Computed values

A freestanding 0.67-nm-thick (100)-oriented thin film of cubic trimolybdenum silicide (#223) (5-atomic-layer slab, Mo/Si termination on both surfaces, T = 300 K, transport along the higher-conductivity in-plane <100> direction) was studied in PBEsol + non-self-consistent spin-orbit coupling on rescaled r2SCAN geometries (remark: not checked against measurements), where its ballistic conductance per width (Fermi level shifted by -0.2 eV) equals 6.71 G₀/nm, its ballistic conductance per width (Fermi level shifted by -0.1 eV) equals 9.13 G₀/nm, its ballistic conductance per width (Fermi level shifted by +0.1 eV) equals 7.92 G₀/nm and its ballistic conductance per width (Fermi level shifted by +0.2 eV) equals 7.96 G₀/nm.
H₃O⁺-assisted hydrolysis of Si(OH)F₂–OSiH₃ (a cluster mimicking SiO₂) at the Si–O bond in water (3 additional explicit water molecules, 1 M etchant, associative mechanism) was studied in PBE0-D3(BJ)/SMD//B3LYP-D4 (remark: this method missed its lab check; probably too high, as the hydronium must stay beside the bond), where its Gibbs energy of the reactant complex relative to the separated reactants (25 °C) equals 31.1 kJ/mol, its Gibbs energy of the first transition state relative to the separated reactants (Si-O forms, 25 °C) equals 60.3 kJ/mol, its Gibbs energy of the first intermediate relative to the separated reactants (adduct, 25 °C) equals 50.4 kJ/mol, its Gibbs energy of the second transition state relative to the separated reactants (H transfer, 25 °C) equals 72.1 kJ/mol, its Gibbs energy of the second intermediate relative to the separated reactants (adduct, 25 °C) equals 71.6 kJ/mol and its Gibbs energy of the third intermediate relative to the separated reactants (adduct, 25 °C) equals 67.7 kJ/mol.